Simulation summary

compound; symmetry; theory; result
SnAs3; #166; DFT (r2SCAN); minimum eigenvalue of the electron-phonon resistivity tensor ρe-ph at 300 K 20.86 μΩ·cm
Mg3ZrN2; #164; DFT (r2SCAN); "minimum eigenvalue of the electron-phonon resistivity tensor ρe-ph at 300 K 8.27 μΩ·cm; resistivity anisotropy ρ_max/ρ_min 10.17; phonon-limited resistivity at 77 K from the Ziman formula (r2SCAN) 1.13 μΩ·cm; phonon-limited temperature coefficient of resistivity α (r2SCAN, 300 K) 0.422 % per K; Drude relaxation time at 300 K (r2SCAN) 20.8 fs; plasma energy ħω_p (r2SCAN) 4.46 eV"
KRh2P2; #139; DFT (PBEsol); "minimum eigenvalue of the electron-phonon resistivity tensor ρe-ph at 300 K 13.70 μΩ·cm; resistivity anisotropy ρ_max/ρ_min 10.74; Ziman resistivity ρe-ph at T = 77 K 2.40 μΩ·cm; phonon-limited temperature coefficient of resistivity α (300 K) 0.39 % per K; electron momentum relaxation time at 300 K (Drude model) 20.3 fs; PBEsol plasma energy 3.50 eV"
LiYSbAs; #129; DFT (PBEsol); "minimum eigenvalue of the electron-phonon resistivity tensor ρe-ph at 300 K 12.59 μΩ·cm; resistivity anisotropy ρ_max/ρ_min 14.49; Ziman resistivity ρe-ph at T = 77 K 3.04 μΩ·cm; phonon-limited temperature coefficient of resistivity α (300 K) 0.359 % per K; electron momentum relaxation time at 300 K (Drude model) 20.4 fs; PBEsol plasma energy 3.63 eV"
cubic Laves phase MgZn2; -; DFT (PBEsol); "minimum eigenvalue of the electron-phonon resistivity tensor ρe-ph at 300 K 6.61 μΩ·cm; resistivity anisotropy ρ_max/ρ_min 1.00; Ziman resistivity ρe-ph at T = 77 K 1.09 μΩ·cm; phonon-limited temperature coefficient of resistivity α (300 K) 0.36 % per K; electron momentum relaxation time at 300 K (Drude model) 18.4 fs; PBEsol plasma energy 6.34 eV"
CaPdCd2; Cmcm; DFT (PBEsol); "minimum eigenvalue of the electron-phonon resistivity tensor ρe-ph at 300 K 9.99 μΩ·cm; resistivity anisotropy ρ_max/ρ_min 2.11; Ziman resistivity ρe-ph at T = 77 K 2.83 μΩ·cm; phonon-limited temperature coefficient of resistivity α (300 K) 0.35 % per K; electron momentum relaxation time at 300 K (Drude model) 13.2 fs; PBEsol plasma energy 5.13 eV"
ZrTiAs; #139; DFT (PBEsol); "minimum eigenvalue of the electron-phonon resistivity tensor ρe-ph at 300 K 15.42 μΩ·cm; resistivity anisotropy ρ_max/ρ_min 3.75; Ziman resistivity ρe-ph at T = 77 K 2.24 μΩ·cm; phonon-limited temperature coefficient of resistivity α (300 K) 0.386 % per K; electron momentum relaxation time at 300 K (Drude model) 18.5 fs; PBEsol plasma energy 3.60 eV"
Li2Be3Si; #194; DFT (PBEsol); "minimum eigenvalue of the electron-phonon resistivity tensor ρe-ph at 300 K 10.72 μΩ·cm; resistivity anisotropy ρ_max/ρ_min 1.60; Ziman resistivity ρe-ph at T = 77 K 0.52 μΩ·cm; phonon-limited temperature coefficient of resistivity α (300 K) 0.511 % per K; electron momentum relaxation time at 300 K (Drude model) 44.8 fs; PBEsol plasma energy 2.77 eV"